DFT-HSE06 run on amorphous In-Ga-Sn-Zn oxide (In:Ga:Sn:Zn = 2:1:1:2) (remark: a learned potential made the glass; not checked against measurements) finished: share of the lowest empty state on In = 21 %, share of the lowest empty state on Ga = 5 %, share of the lowest empty state on Sn = 9 %, share of the lowest empty state on Zn = 13 %, share of the lowest empty state on O = 51 %
DFT-HSE06 run on amorphous In-Ga oxide (In:Ga = 1:5) (remark: a learned potential made the glass) finished: share of the lowest empty state on In = 14 %, share of the lowest empty state on Ga = 33 %, share of the lowest empty state on O = 53 %
DFT-HSE06 run on amorphous In2O3 (remark: a learned potential made the glass) finished: share of the lowest empty state on In = 47 %, share of the lowest empty state on O = 53 %